Simulation summary

crystal  space group  functional  result
RbPbCuBr4  P21/m  r2SCAN+rVV10  principal component of the electric field gradient at the rubidium site -2.46 ×10²¹ V/m²; EFG asymmetry parameter η at the Rb site 0.01; size of the Rb NMR quadrupolar coupling C$_{Q}$ 7.94 MHz; highest-frequency Rb NQR line 3.97 MHz; principal component of the electric field gradient at the lead site 14.4 ×10²¹ V/m²; EFG asymmetry parameter η at the Pb site 0.83
Sc$_{5}$RhPt$_{2}$  Pbam, #55  r2SCAN  unscreened free-carrier plasma energy ħω_p 2.39 eV; minimum unscreened plasma energy over polarizations 2.10 eV; lowest plasmon energy 12.09 eV; plasmonic FOM (−Re ε/Im ε) at 633 nm 0.07; absorptance averaged over the solar spectrum in the opaque limit 46 %; visible transmittance T$_{vis}$ at a film thickness of 10 nm 34 %
ZnPdF4  C2/c  r2SCAN  electron m* at 3° relative to the c axis 3.9 m₀; electron mass in a direction 3° away from the perpendicular to the b–c plane 7.1 m₀
W$_{2}$RuB$_{2}$  Immm, #71  r2SCAN  imaginary part of the interband dielectric function at 3 eV 17; imaginary part of the interband dielectric function at 5 eV 14